Calculated properties

| Crystal | Symmetry | Functional | Formation enthalpy [eV per atom] |
|---|---|---|---|
| GaIn₅N₆ | C222, No. 21 | PBEsol | -0.1 |